| crystal | case | method | remark | energy difference ΔE relative to the rutile structure [meV per formula unit] |
|---|---|---|---|---|
| TiO2 in the α-PbO2 structure with 2 Ti replaced by Lu and 1 oxygen vacancy in a cell of 16 formula units | lowest arrangement found, stress-free | PBEsol | the same calculation in r2SCAN+rVV10 missed its lab check; the rutile cell can't hold a distortion that may lower it; the α-PbO2-type cell is partly reconstructed; these methods wrongly put other TiO2 phases below rutile; the α-PbO2-type cell's phonons weren't tested | -20.2 |
| anatase cell of 8 TiO2 units with 1 Pb and 2 Ta occupying Ti positions | lowest arrangement found, stress-free | HSE06 on r²SCAN+rVV10 geometries | the same calculation in r2SCAN+rVV10 missed its lab check; these methods wrongly put other TiO2 phases below rutile | -170.3 |
| anatase cell of 8 TiO2 units with 1 Be and 2 Ta occupying Ti positions | lowest arrangement found, stress-free | r²SCAN+rVV10 | this method missed its lab check; the rutile cell is partly reconstructed; these methods wrongly put other TiO2 phases below rutile | 70.4 |
| α-PbO2-type (TiO2)_8 cell with 6 Ti → Sn | one quasi-random cell, stress-free | PBEsol | the same calculation in r2SCAN+rVV10 missed its lab check; these methods wrongly put other TiO2 phases below rutile; the α-PbO2-type cell's phonons weren't tested | -12.7 |
| (Lu, F) co-doped anatase TiO2 (1 Lu_Ti + 1 F_O in 8 f.u.) | lowest arrangement found, stress-free | r²SCAN+rVV10 | this method missed its lab check; these methods wrongly put other TiO2 phases below rutile | -3.2 |
| anatase cell of 8 TiO2 units with 2 In and 2 Ta occupying Ti positions | lowest arrangement found, stress-free | LDA | the same calculation in r2SCAN+rVV10 missed its lab check; these methods wrongly put other TiO2 phases below rutile | 11.1 |
| brookite-type TiO2 in which tin replaces 1 of the titanium atoms in 8 formula units | stress-free | r²SCAN+rVV10 | this method missed its lab check; these methods wrongly put other TiO2 phases below rutile; the brookite cell's phonons weren't tested | 5.5 |
| α-PbO2-type TiO2 with 4 Ce for Ti in 8 formula units | one quasi-random cell, stress-free | HSE06 on r²SCAN+rVV10 geometries | the same calculation in r2SCAN+rVV10 missed its lab check; the rutile cell is partly reconstructed; the α-PbO2-type cell is probably only metastable; the α-PbO2-type cell is partly reconstructed; these methods wrongly put other TiO2 phases below rutile; the α-PbO2-type cell's phonons weren't tested | -129.3 |
| anatase cell of 8 TiO2 units with 1 Dy and 1 Ta occupying Ti positions | lowest arrangement found, stress-free | LDA | the same calculation in r2SCAN+rVV10 missed its lab check; these methods wrongly put other TiO2 phases below rutile | -42.9 |
| anatase TiO2 supercell of 16 formula units containing 4 Ta substituted for Ti and 1 Ti vacancy | lowest arrangement found, stress-free | LDA | the same calculation in r2SCAN+rVV10 missed its lab check; the rutile cell can't hold a distortion that may lower it; these methods wrongly put other TiO2 phases below rutile | -0.5 |
| (Ga, Cl) co-doped anatase TiO2 (2 Ga_Ti + 2 Cl_O in 8 f.u.) | lowest arrangement found, stress-free | LDA | the same calculation in r2SCAN+rVV10 missed its lab check; the anatase cell is probably only metastable; these methods wrongly put other TiO2 phases below rutile | -15.1 |
| α-PbO2-type TiO2 supercell of 16 formula units with 1 Ti replaced by Y and another 1 by Ta | lowest arrangement found, stress-free | LDA | the same calculation in r2SCAN+rVV10 missed its lab check; the rutile cell can't hold a distortion that may lower it; these methods wrongly put other TiO2 phases below rutile; the α-PbO2-type cell's phonons weren't tested | -52.3 |
| brookite-type TiO2 in which tin replaces 7 of the titanium atoms in 8 formula units | one quasi-random cell, stress-free | LDA | the same calculation in r2SCAN+rVV10 missed its lab check; these methods wrongly put other TiO2 phases below rutile; the brookite cell's phonons weren't tested | 152.0 |
| (Nd, F) co-doped anatase TiO2 (1 Nd_Ti + 1 F_O in 8 f.u.) | lowest arrangement found, stress-free | PBEsol | the same calculation in r2SCAN+rVV10 missed its lab check; the rutile cell is partly reconstructed; these methods wrongly put other TiO2 phases below rutile | -74.8 |
| brookite TiO2 with 2 Al for Ti and 2 Cl for O in 8 formula units | lowest arrangement found, stress-free | LDA | the same calculation in r2SCAN+rVV10 missed its lab check; these methods wrongly put other TiO2 phases below rutile; the brookite cell's phonons weren't tested | -61.1 |
| TiO2 in the α-PbO2 structure with 2 Ti replaced by Gd and 1 oxygen vacancy in a cell of 16 formula units | lowest arrangement found, stress-free | PBEsol | the same calculation in r2SCAN+rVV10 missed its lab check; the rutile cell is partly reconstructed; the rutile cell can't hold a distortion that may lower it; the α-PbO2-type cell is partly reconstructed; these methods wrongly put other TiO2 phases below rutile; the α-PbO2-type cell's phonons weren't tested | -63.1 |
| α-PbO2-type TiO2 with 2 W for Ti and 1 Ti vacancy in 8 formula units | lowest arrangement found, stress-free | PBEsol | the same calculation in r2SCAN+rVV10 missed its lab check; these methods wrongly put other TiO2 phases below rutile; the α-PbO2-type cell's phonons weren't tested | 32.9 |
| brookite TiO2 with 1 Zn for Ti and 1 O vacancy in 8 formula units | lowest arrangement found, stress-free | PBEsol | the same calculation in r2SCAN+rVV10 missed its lab check; these methods wrongly put other TiO2 phases below rutile; the brookite cell's phonons weren't tested | -29.2 |
| anatase TiO2 with 1 Ba for Ti and 2 F for O in 16 formula units | lowest arrangement found, stress-free | LDA | the same calculation in r2SCAN+rVV10 missed its lab check; the rutile cell is partly reconstructed; the rutile cell can't hold a distortion that may lower it; these methods wrongly put other TiO2 phases below rutile | -135.5 |
| α-PbO2-type TiO2 with 2 Sc for Ti and 2 Ta for Ti in 8 formula units | lowest arrangement found, stress-free | PBEsol | the same calculation in r2SCAN+rVV10 missed its lab check; these methods wrongly put other TiO2 phases below rutile; the α-PbO2-type cell's phonons weren't tested | -59.9 |
| brookite TiO2 with 2 Ca for Ti and 2 O vacancies in 8 formula units | lowest arrangement found, stress-free | r²SCAN+rVV10 | this method missed its lab check; the rutile cell is probably only metastable; the rutile cell is partly reconstructed; the brookite cell is probably only metastable; the brookite cell is partly reconstructed; these methods wrongly put other TiO2 phases below rutile; the brookite cell's phonons weren't tested | -117.1 |
| brookite-type TiO2 in which silicon replaces 2 of the titanium atoms in 8 formula units | one quasi-random cell, stress-free | HSE06 on r²SCAN+rVV10 geometries | the same calculation in r2SCAN+rVV10 missed its lab check; these methods wrongly put other TiO2 phases below rutile; the brookite cell's phonons weren't tested | -32.3 |
| anatase TiO2 with 1 N for O and 1 F for O in 8 formula units | lowest arrangement found, stress-free | HSE06 on r²SCAN+rVV10 geometries | the same calculation in r2SCAN+rVV10 missed its lab check; these methods wrongly put other TiO2 phases below rutile | -80.1 |
| α-PbO2-type (TiO2)_8 cell with 6 Ti → Hf | one quasi-random cell, stress-free | HSE06 on r²SCAN+rVV10 geometries | the same calculation in r2SCAN+rVV10 missed its lab check; these methods wrongly put other TiO2 phases below rutile; the α-PbO2-type cell's phonons weren't tested | -44.4 |
| anatase cell of 8 TiO2 units with 1 Y and 1 P occupying Ti positions | lowest arrangement found, stress-free | HSE06 on r²SCAN+rVV10 geometries | the same calculation in r2SCAN+rVV10 missed its lab check; the anatase cell is partly reconstructed; these methods wrongly put other TiO2 phases below rutile | -60.2 |
| TiO2 (anatase, 8 f.u. cell, 5 Zr in place of Ti) | one quasi-random cell, stress-free | HSE06 on r²SCAN+rVV10 geometries | the same calculation in r2SCAN+rVV10 missed its lab check; these methods wrongly put other TiO2 phases below rutile | -94.9 |
| TiO2 (anatase, 8 f.u. cell, 1 C in place of Ti) | stress-free | LDA | the same calculation in r2SCAN+rVV10 missed its lab check; these methods wrongly put other TiO2 phases below rutile | 43.2 |
| anatase TiO2 with 1 Zr for Ti in 8 formula units | stress-free | PBEsol | the same calculation in r2SCAN+rVV10 missed its lab check; these methods wrongly put other TiO2 phases below rutile | -65.7 |
| anatase TiO2 with 1 Sc for Ti and 1 Sb for Ti in 8 formula units | lowest arrangement found, stress-free | PBEsol | the same calculation in r2SCAN+rVV10 missed its lab check; these methods wrongly put other TiO2 phases below rutile | -15.5 |
| 8-formula-unit brookite TiO2 cell containing 1 Ba in place of Ti and 1 vacant O site | lowest arrangement found, stress-free | HSE06 on r²SCAN+rVV10 geometries | the same calculation in r2SCAN+rVV10 missed its lab check; the rutile cell is partly reconstructed; the brookite cell is probably only metastable; the brookite cell is partly reconstructed; these methods wrongly put other TiO2 phases below rutile; the brookite cell's phonons weren't tested | -11.5 |
| brookite TiO2 with 2 Zr for Ti in 8 formula units | one quasi-random cell, stress-free | r²SCAN+rVV10 | this method missed its lab check; these methods wrongly put other TiO2 phases below rutile; the brookite cell's phonons weren't tested | -28.0 |
| 12-formula-unit anatase TiO2 cell containing 1 Ba_Ti and 1 oxygen vacancy (V_O) | lowest arrangement found, stress-free | r²SCAN+rVV10 | this method missed its lab check; the rutile cell is probably only metastable; the rutile cell is partly reconstructed; the rutile cell can't hold a distortion that may lower it; the anatase cell is partly reconstructed; these methods wrongly put other TiO2 phases below rutile | -125.7 |